DFT results

RPA@r²SCAN predicts that L12 PdCu3 [Pm-3m] has a formation energy of -0.1 eV/atom.

MACE-MPA-0 (machine-learned potential) predicts that A15 IrTi3 (+2% strain along [001], no Poisson relaxation) has an energy relative to the unstrained cell of 3.871 meV/atom and a uniaxial stress, positive in tension of 3.849 GPa.

PET-OMAD-S (machine-learned potential) predicts that Ga4La2LuSc [P4/mmm] has a lowest optical phonon at the zone centre (negative if imaginary) of 17.93 cm⁻¹.

PBEsol predicts that CuO2Tl [P63/mmc] (+3% biaxial strain parallel to (0001)) has an energy relative to the unstrained cell of 8.695 meV/atom and a mean in-plane stress, positive in tension of 3.141 GPa.

PET-OMAD-S (machine-learned potential) gives Pd2W3 [I4/mmm] a volume of 15 Å³/atom.

r2SCAN predicts that LaMgPd2 [R-3m] has a lattice constant a of 4.535 Å, a lattice constant c of 14.66 Å, a density of 7.174 g/cm³ and a mean distance to the nearest neighbour of 2.801 Å.

r2SCAN predicts that GeHfO4 [Pmmn] has a density of 8.261 g/cm³, a mean distance to the nearest neighbour of 1.924 Å, a lattice constant a of 3.265 Å, a lattice constant b of 3.563 Å, a lattice constant c of 10.89 Å and a mean distance from the Ge site to its 4 nearest neighbours of 1.895 Å.

SevenNet-0 (machine-learned potential) predicts that HgMnSeTe [P3m1] has a shear modulus (Hill average) of 9.20 GPa, a Young's modulus (Hill average) of 25.78 GPa, an elastic constant C11 of 54.41 GPa, an elastic constant C12 of 37.02 GPa, an elastic constant C13 of 35.41 GPa and an elastic constant C33 of 65.54 GPa.